Within LDA, ZnZrO3 (Pnma) is found to have a theoretical minimum direct band gap of 3.068 eV.